| Crystal | Symmetry | System | Method | Remark | Result |
|---|---|---|---|---|---|
| wurtzite CdSe | #186 | (10-10) plane strained biaxially by +2%, remaining dimensions unchanged | mBEEF | - | energy relative to the unstrained cell 5.827 meV/atom; mean in-plane stress, positive in tension 1.972 GPa |
| CsP₃Zn₄ | #123 | +1.2% axial strain in the [001] direction | MACE-MPA-0 (machine-learned potential) | - | energy relative to the unstrained cell 0.315 meV/atom; uniaxial stress, positive in tension 0.382 GPa |
| AlGaSb₂ | #156 | -1% axial strain in the [0001] direction | WC | - | energy relative to the unstrained cell 0.925 meV/atom; uniaxial stress, positive in tension -1.010 GPa |
| Na2PbI4 | Cmmm | +1.2% biaxial strain in the (001) plane | DFT-LDA | - | energy relative to the unstrained cell 0.878 meV/atom; mean in-plane stress, positive in tension 0.335 GPa |
| PtS | #131 | -1.5% strain along [100], no Poisson relaxation | BEEF-vdW | - | energy relative to the unstrained cell 2.665 meV/atom; uniaxial stress, positive in tension -2.891 GPa |
| CaGe₃S₄ | #6 | +2.4% isotropic strain within the (010) plane | r²SCAN+rVV10 | - | energy relative to the unstrained cell 5.455 meV/atom; mean in-plane stress, positive in tension 1.682 GPa |
| AlBN₂ | #8 | +0.75% isotropic strain within the (001) plane | rev-vdW-DF2 | - | energy relative to the unstrained cell 1.542 meV/atom; mean in-plane stress, positive in tension 3.788 GPa |
| Be₂N₃P | #36 | -0.75% axial strain in the [001] direction | rMS-RPBEl | - | energy relative to the unstrained cell 0.853 meV/atom; uniaxial stress, positive in tension -4.052 GPa |
| Ni2Ga2Al | P-3m1 | +1% biaxial strain in the (0001) plane | SOGGA | doubtful | energy relative to the unstrained cell 2.459 meV/atom |
| AgCdY₂ | #123 | +2.4% isotropic strain within the (001) plane | MACE-MPA-0 (machine-learned potential) | - | energy relative to the unstrained cell 6.576 meV/atom; mean in-plane stress, positive in tension 1.760 GPa |
| GePbS₆Se₂Zr₂ | #8 | -0.5% isotropic strain within the (100) plane | r²SCAN+D3(BJ) | - | energy relative to the unstrained cell 0.332 meV/atom; mean in-plane stress, positive in tension -0.444 GPa |
| Mg₂O₇V₂ | #12 | -1% isotropic strain within the (100) plane | DFT (PBEsol) | - | energy relative to the unstrained cell 1.202 meV/atom; mean in-plane stress, positive in tension -1.604 GPa |
| Pt3Al | Pm-3m | -2.25% uniaxial strain along [111] | MACE-MPA-0 (machine-learned potential) | - | energy relative to the unstrained cell 7.381 meV/atom; uniaxial stress, positive in tension -6.978 GPa |
| half-Heusler AsLiZn | - | +1% axial strain in the [110] direction | SCAN+rVV10 | - | energy relative to the unstrained cell 0.596 meV/atom; uniaxial stress, positive in tension 1.109 GPa |
| rhombohedral BaTiO3 | R3m | +2.25% uniaxial strain along [11-20] | rigid-ion Morse (force field) | doubtful | energy relative to the unstrained cell 4.419 meV/atom; uniaxial stress, positive in tension 4.819 GPa |
| AlGa₂P₃ | #119 | +1.5% isotropic strain within the (001) plane | DFT (r2SCAN) | - | energy relative to the unstrained cell 3.773 meV/atom; mean in-plane stress, positive in tension 2.075 GPa |
| AlBGaP₃ | #156 | -0.75% isotropic strain within the (0001) plane | AM05 | - | energy relative to the unstrained cell 1.282 meV/atom; mean in-plane stress, positive in tension -1.558 GPa |
| In3Ga4P6As | R3m | +3% biaxial strain in the (0001) plane, other dimensions held | GFN1-xTB (tight binding) | - | energy relative to the unstrained cell 19.82 meV/atom; mean in-plane stress, positive in tension 4.133 GPa |
| S₂Sb₂Se | #166 | -1.5% isotropic strain within the (0001) plane | optB86b-vdW | doubtful | energy relative to the unstrained cell 3.641 meV/atom |
| L12 Pd₃Ti | #221 | -3% axial strain in the [111] direction | MEAM (force field) | - | energy relative to the unstrained cell 8.578 meV/atom; uniaxial stress, positive in tension -6.120 GPa |
| AgK₂O₄Sb | #82 | +1% isotropic strain within the (001) plane | DFT (PBEsol) | - | energy relative to the unstrained cell 0.743 meV/atom; mean in-plane stress, positive in tension 0.684 GPa |
| TaPt | P4/nmm | +1.5% biaxial strain in the (100) plane | PET-OMat-S (machine-learned potential) | - | energy relative to the unstrained cell 4.371 meV/atom; mean in-plane stress, positive in tension 2.766 GPa |
| InAlPAs | P3m1 | -1.5% uniaxial strain along [1-100] | DFT (r2SCAN) | - | energy relative to the unstrained cell 1.790 meV/atom; uniaxial stress, positive in tension -1.563 GPa |
| Cu₂GeSSe₂ | #36 | -1.2% isotropic strain within the (010) plane | DFT (PBEsol) | - | energy relative to the unstrained cell 2.424 meV/atom; mean in-plane stress, positive in tension -1.628 GPa |
| zinc-blende BP | F-43m | +2% uniaxial strain along [110], other dimensions held | DFT-LDA | - | energy relative to the unstrained cell 5.553 meV/atom; uniaxial stress, positive in tension 7.572 GPa |
| GeO₄Zr | #65 | -0.75% isotropic strain within the (001) plane | SG4 | - | energy relative to the unstrained cell 1.634 meV/atom; mean in-plane stress, positive in tension -2.823 GPa |
| AlO₃Y | #62 | -0.8% isotropic strain within the (001) plane | mBEEF | - | energy relative to the unstrained cell 1.739 meV/atom; mean in-plane stress, positive in tension -3.051 GPa |
| Au₃InSc₄ | #166 | -1% isotropic strain within the (10-10) plane | PET-OMat-S (machine-learned potential) | - | energy relative to the unstrained cell 1.721 meV/atom; mean in-plane stress, positive in tension -1.357 GPa |
| CaMgO₂ | #166 | -1.6% isotropic strain within the (0001) plane | DFT-LDA | - | energy relative to the unstrained cell 5.611 meV/atom; mean in-plane stress, positive in tension -5.158 GPa |
| HfN₂OZr | #107 | +1.5% strain along [110], no Poisson relaxation | DFT (PBEsol) | - | energy relative to the unstrained cell 3.463 meV/atom; uniaxial stress, positive in tension 4.287 GPa |
| GaIn₂Na₃O₆ | #162 | +2% axial strain in the [0001] direction | MACE-MPA-0 (machine-learned potential) | - | energy relative to the unstrained cell 2.908 meV/atom; uniaxial stress, positive in tension 3.676 GPa |
| Ag₂As₂BaCa | #164 | (11-20) plane strained biaxially by +2%, remaining dimensions unchanged | r²SCAN+SOC | - | energy relative to the unstrained cell 7.417 meV/atom; mean in-plane stress, positive in tension 2.276 GPa |